DFT results

With PBEsol+D3(BJ), we obtain for ZnSiPSb in Cc, no. 9 a hole conductivity effective mass (directional harmonic mean) of 0.174 m_e.

Calculations on Na6OTe2 in P-3m1 with GGA-PBEsol yield a G_H of 16.21 GPa, a Young's modulus E in the Hill approximation of 40.35 GPa, a C11 of 48.85 GPa, a C12 of 15.50 GPa and a C13 of 16.69 GPa.

With GGA-PBEsol, we obtain for ordered Ga0.5Al0.5Sb in P3m1, no. 156 a G_H of 29.03 GPa, a Young's modulus E in the Hill approximation of 73.56 GPa, a C11 of 95.89 GPa, a C12 of 35.03 GPa, a C13 of 25.06 GPa and a C33 of 111.8 GPa.

Calculations on Pd in Fm-3m (-0.75% biaxial strain in the (111) plane) with GGA-PBEsol yield a theoretical bandgap energy of 0.00 eV. When unstrained Pd (Fm-3m) is measured, the band gap is 0 eV (a metal, no gap).

With LDA, we obtain for Mg2Cu in P63/mmc, no. 194 (on the lattice of Mg2Pd) a density of states N(E) averaged over approximately E_F ± 0.2 eV of 0.307 states/eV per atom.

Calculations on CuAg in P6/mmm, no. 191 with GGA-PBEsol yield an atomic volume of 16.1 Å³ per atom.

Calculations on Zr2Co2FeNi in C2/m, no. 12 with PBEsol+SOC yield a magnetic moment per atom of 0.46 μ_B/atom.

With SOGGA, we obtain for WCu2Ni in P4/mmm an atomic volume of 12.3 Å³ per atom.